{"compound": "4H-carborundum", "system": "Sr_{Si}, 4H, Si(k) site, q = -2, free-carrier scattering neglected, directionally averaged", "method": "r²SCAN + T-matrix and Boltzmann transport", "remark": "this method missed its lab check on dopants that give free carriers; the defect's scattering is probably a little low; may not be converged in the phonon mesh; rough, as it's largely extrapolated to long waves", "lattice thermal conductivity at 300 K (1e21 defects/cm³) [W/(m K)]": 45.9}